Computed values

| Formula | Symmetry | Case | Method | Remark | Result |
|---|---|---|---|---|---|
| amorphous SiO2 with 4.1 OH/nm² | - | reaction O-[C3H9Si]* + SiH2(NEt2)2 → O-SiH2(NEt2)* + [C3H9Si]NEt2 (SiH2(NEt2)2 = bis(diethylamino)silane) at a full inhibitor layer of (dimethylamino)trimethylsilane (bound by SiMe3(NMe2) + H* → SiC3H9* + C2H7N; 2.8 per nm²), less one molecule per cell,, supercell area of 1.45 nm² | HSE06-D3(BJ)//r2SCAN+rVV10 | not checked against measurements; one patch of a glass that a learned potential made; the slab has a lower form | ΔE_rxn (separated reactants → adsorbed products) 0.21 eV; reaction energy between isolated reactants and isolated products 0.11 eV |
| KNbO3 perovskite | - | R3m film in (001) orientation, strained 0% along both in-plane directions | r2SCAN+rVV10 | not checked against measurements | effective CN of Nb atoms 5.4; maximum atomic displacement of Nb relative to its ideal position 0.18 Å; maximum atomic displacement of O relative to its ideal position 0.01 Å |
| polar o-HfO2 with 6.25% of the cations replaced by Mg and 3.12% of the O sites left vacant as compensation | - | stress-free, one Hf30Mg2O62 SQS, homogeneous ferroelectric reversal along the tetragonal-mediated path | r²SCAN | the same calculation in r2SCAN+rVV10 missed its lab check; the tetragonal structure is distorted; real films switch at far lower fields | intrinsic coercive field for forward switching, from the steepest slope of the energy path 14.4 MV/cm; backward intrinsic coercive field (maximum-slope estimate from the switching path) 12.1 MV/cm |
| monoclinic (P21/c) HfO2 with La on 6.25% of the cation sites, Y on 6.25% of the cation sites and compensating vacancies on 3.12% of the O sites | - | stress-free, one quasi-random Hf28La2Y2O62 cell | LDA | not checked against measurements | ΔE relative to the polar Pca2_1 phase -13.2 meV per formula unit |
| gaseous MoSCl3 | - | name: trichlorosulfidomolybdenum | ωB97M-V//ωB97X-D3(BJ) | - | contribution of molybdenum 4d atomic orbitals to the molecular orbital holding the excess electron in the relaxed anion 62 %; contribution of chlorine 3p atomic orbitals to the molecular orbital holding the excess electron in the relaxed anion 21 %; contribution of sulfur 3p atomic orbitals to the molecular orbital holding the excess electron in the relaxed anion 13 %; root-mean-square orbital radius r_rms of the excess electron (relaxed anion) 1.7 Å |
| amorphous In-Ga-Zn oxide (In:Ga:Zn = 1:1:2) | - | O atom (bonded to 2 In, 1 Ga and 1 Zn; 3.39 Å from the defect) at an O vacancy holding one H (charge -1; as H on metal; the missing O was bonded to 2 In and 2 Zn; nearest metals Zn at 1.6 Å, In at 1.9 Å, Zn at 2.3 Å, In at 2.8 Å and Zn at 3.5 Å) | HSE06 on r2SCAN geometries | such values missed their lab check; a learned potential made the glass; metals trap two of the electrons, and in HSE06 such forms are almost never as stable as charge +1 | ¹⁷O QCC (C_Q) 4.66 MHz |
| Co(0001) with 1.2 Cl per nm² on its terrace | - | etch step *Co + *Cl → CoCl(g) (the Co is an adatom, and takes Cl from the terrace), 0.84 nm² cell | RPBE//r2SCAN+rVV10 | not checked against measurements; the open-shell product is less sure | overall barrier including desorption (largest rise from any state to a later one) 2.81 eV |
| Li–Br pair (neutral atoms, isolated) | - | lowest state found, head-on (180° c.m. scattering), c.m. energies | scalar-relativistic ωB97M-V | not checked against measurements | minimum internuclear distance at a collision energy of 1000 eV 0.2849 Å; minimum internuclear distance at a collision energy of 3000 eV 0.1678 Å |
| wet-etch reaction in which aqueous OH⁻ breaks the Si-Si bond of silicon modeled as a Si(OH)3-SiH2OH cluster | - | 3 added explicit waters, c(etchant) = 1 mol/L, along the associative path | DLPNO-CCSD(T)/CBS//B3LYP-D4 plus ωB97M-V/SMD solvation | this method missed its lab check; the change with temperature is unreliable | log10 of the pseudo-first-order Eyring rate constant per bond in s⁻¹ at 80 °C and 1 mol/L etchant 5.4 |
| gas-phase ion-pair formation e⁻ + RuCp(SiH3)(CO) → Ru(SiH3)(CO)⁺ (rearranged) + Cp⁻ + e⁻ | - | - | r2SCAN-D4//ωB97X-D3(BJ) | not checked against measurements | reaction threshold energy from thermochemistry at 0 K 9.57 eV |
| an extra Zn atom in amorphous Si4O5N2 | - | charge +1, Fermi level at mid-gap, mean over cells' lowest sites | PBEsol on r2SCAN geometries | not checked against measurements; a learned potential made the glass; charge or spin leaves the guest in some cells | heat of solution relative to bulk Zn 1.50 eV; incorporation energy relative to an isolated Zn atom -0.08 eV |
| Cu on Hf's site in free-standing monolayer 1T-HfS2 | - | - | rev-vdW-DF2 | such values missed their lab check | charge-state transition level (-/2-) referenced to the VBM 1.15 eV; charge-state transition level (-/2-) under the CBM 0.07 eV; Fermi-level position of the -1/-2 charge-state transition, with the vacuum level as zero -5.37 eV |
| orthorhombic Pt1 Si1 | Pnma, orthorhombic | (102) slab, outer planes as cut: Pt/Si/Pt/Pt at depths of 0.0/0.1/0.7/1.3 Å, axes: 5.7 × 3.6 × 6.0 Å | r2SCAN+rVV10//rev-vdW-DF2 | not checked against measurements | E_surf (at mid-range chemical potentials) 2.5 J/m² |
| F⁻ + CHF2CH2CF2⁺ ion-pair channel of gas-phase CF3CH2CHF2 under electron impact | - | parent molecule: 1,1,1,3,3-pentafluoropropane | r2SCAN-D4//ωB97X-D3(BJ) | not checked against measurements | reaction threshold energy from thermochemistry at 0 K 9.95 eV |
| amorphous Al2O3 with 7.2 OH/nm² | - | reaction Si(nPr)Cl3 → SiC3H7Cl2* + Cl* (Si(nPr)Cl3 = trichloro(propyl)silane), 1.11 nm² surface unit cell, gas-phase pressure of 10 Pa | transition-state theory on optB88-vdW//r2SCAN+rVV10 | r2SCAN+rVV10 missed its lab check on sticking probabilities; includes a surface proton's move; one patch of a glass that a learned potential made; other bonds change too; the product can fall back, so it assumes a further step that takes 1 s; the slab has a lower form; with estimated vibrations | lg(r_net / s⁻¹) per site, competing pathways excluded, T = 150 °C 3.3; lg(r_net / s⁻¹) per site, competing pathways excluded, T = 250 °C 0.7; lg(r_net / s⁻¹) per site, competing pathways excluded, T = 350 °C -1.8; lg(r_net / s⁻¹) per site, competing pathways excluded, T = 450 °C -3.7 |
| cubic W | Im-3m, cubic | randomly located hydrogen interstitial defects (H_i), N_defects/N_sites = 12.0/100 | PBEsol | - | Fermi-level DOS per atom 0.52 states/(eV atom) |